| crystal | symmetry | functional | result |
|---|---|---|---|
| HgTaS2 | R-3m | r²SCAN+rVV10 | fraction of incident solar radiation absorbed by a flat surface 57 %; Q_LSP (−ε′/ε″) at 633 nm 0.09; optical reflectance for 633 nm light 49 %; T_vis (daylight, 10 nm thick film) 43 %; ΔR between polarizations at 633 nm 26 points; middle principal plasma frequency normalised by the highest 1 |
| CaPdSb | Pnma | DFT (r2SCAN) | fraction of incident solar radiation absorbed by a flat surface 55 %; Q_LSP (−ε′/ε″) at 633 nm 0.00; optical reflectance for 633 nm light 25 %; T_vis (daylight, 10 nm thick film) 45 % |
| YThSe2 | R-3m | DFT (r2SCAN) | fraction of incident solar radiation absorbed by a flat surface 35 %; Q_LSP (−ε′/ε″) at 633 nm 1.14; optical reflectance for 633 nm light 64 %; T_vis (daylight, 10 nm thick film) 57 %; ΔR between polarizations at 633 nm 7 points; imaginary part of the interband dielectric function averaged over 800–2500 nm 22.4 |
| YThTe4I | Amm2 | r²SCAN+rVV10 | fraction of incident solar radiation absorbed by a flat surface 62 %; Q_LSP (−ε′/ε″) at 633 nm 0.00; optical reflectance for 633 nm light 25 %; ΔR between polarizations at 633 nm 5 points |
| InNbS2 | P-6m2 | DFT (r2SCAN) | fraction of incident solar radiation absorbed by a flat surface 52 %; Q_LSP (−ε′/ε″) at 633 nm 0.00; optical reflectance for 633 nm light 40 %; T_vis (daylight, 10 nm thick film) 43 % |
| ThPtSi | I41md | DFT (r2SCAN) | fraction of incident solar radiation absorbed by a flat surface 51 %; Q_LSP (−ε′/ε″) at 633 nm 0.00; optical reflectance for 633 nm light 40 %; T_vis (daylight, 10 nm thick film) 31 % |
| YIrP | P-6m2 | DFT (r2SCAN) | fraction of incident solar radiation absorbed by a flat surface 45 %; Q_LSP (−ε′/ε″) at 633 nm 0.30; optical reflectance for 633 nm light 60 %; T_vis (daylight, 10 nm thick film) 39 %; ΔR between polarizations at 633 nm 16 points |
| MoZn3 | Pm-3m | DFT (r2SCAN) | fraction of incident solar radiation absorbed by a flat surface 56 %; Q_LSP (−ε′/ε″) at 633 nm 0.00; optical reflectance for 633 nm light 40 % |